Simulation summary

Compound & Space group & System & Functional & Result & observed \\
\hline
AlCrPtSe4 & P2_1/m, No. 11 & - & r²SCAN+rVV10 & mass density 6.44 g cm⁻³; energy relative to competing phases 24 meV per atom; cohesive energy 4.26 eV/atom & - \\
C3N4 & P63/mmc & no spin & r²SCAN+rVV10 & mass density 2.22 g cm⁻³; cohesive energy 5.78 eV/atom & C3N4 (cubic (c-C3N4), primitive): density 2.62 g/cm³ (X-ray density, recovered to ambient, X-ray diffraction) \\
B2CO6Sb & P6_3/mmc, No. 194 & - & r²SCAN+rVV10 & mass density 3.24 g cm⁻³; energy relative to competing phases 312 meV per atom; cohesive energy 5.69 eV/atom & - \\
Li3NbO3 & P21/c & - & r2SCAN & mass density 3.86 g cm⁻³; energy relative to competing phases 65 meV per atom; cohesive energy 5.09 eV/atom & - \\
C3FeNi3Tb4 & Ama2, No. 40 & - & r2SCAN & mass density 8.36 g cm⁻³; energy relative to competing phases 91 meV per atom; Fermi-level density of states 0.42 per eV per atom & - \\
Au5BO4 & P-1 & - & r2SCAN & mass density 11.99 g cm⁻³; energy relative to competing phases 65 meV per atom; cohesive energy 4.10 eV/atom; Fermi-level density of states 0.13 per eV per atom & - \\
BiRh2Si3 & Pm, No. 6 & - & r2SCAN & mass density 7.69 g cm⁻³; energy relative to competing phases 65 meV per atom; cohesive energy 5.04 eV/atom; Fermi-level density of states 0.22 per eV per atom & - \\
delafossite CuGaO2 & R-3m, No. 166 & - & r2SCAN & mass density 6.30 g cm⁻³; energy relative to competing phases -12 meV per atom; cohesive energy 4.61 eV/atom & density 6.034 g/cm³ (X-ray) \\
Se4W & C2/m, No. 12 & spin-restricted & r²SCAN+rVV10 & mass density 6.81 g cm⁻³; cohesive energy 4.12 eV/atom & - \\
CrS2 & P-3m1, No. 164 & - & r²SCAN+rVV10 & mass density 3.73 g cm⁻³; cohesive energy 4.06 eV/atom; Fermi-level density of states 0.521 per eV per atom & - \\
Th10Hf5TiO32 & P2 & - & r2SCAN & mass density 9.49 g cm⁻³; energy relative to competing phases 42 meV per atom; cohesive energy 7.86 eV/atom & - \\
Li2Mn2GeTe5 & Cmc21 & - & r2SCAN & mass density 4.45 g cm⁻³; cohesive energy 3.07 eV/atom & - \\
FeO2Rb & P4_2/mnm, No. 136 & - & r²SCAN+U & mass density 3.27 g cm⁻³ & - \\
CuLu3O5 & P6_3/mcm, No. 193 & - & r2SCAN & mass density 10.77 g cm⁻³; energy relative to competing phases 290 meV per atom; cohesive energy 6.47 eV/atom & - \\
ClCo2F3 & R-3m, No. 166 & - & r²SCAN+U+rVV10 & mass density 3.84 g cm⁻³; energy relative to competing phases 98 meV per atom & - \\
rock-salt NbC & Fm-3m & - & r2SCAN & mass density 7.74 g cm⁻³; energy relative to competing phases 7 meV per atom; cohesive energy 7.66 eV/atom; Fermi-level density of states 0.35 per eV per atom & density 7780 kg/m³ (298 K), cohesive energy 1570 kJ/mol, or 8.136 eV per atom (B1) \\